DFT results

compound	symmetry	system	method	remark	transition level above valence band (+1/0) [eV]	transition level below conduction band (+1/0) [eV]
Bi4V2O11	P-1	interstitial H	DD-RSH-CAM	-	1.58	2.47
Sr2ZnPdO5	Cmc21	La on Sr's site, site 4a at 0 0.13 0.37	hybrid DFT (HSE06)	further charges may be stable	1.31	0.61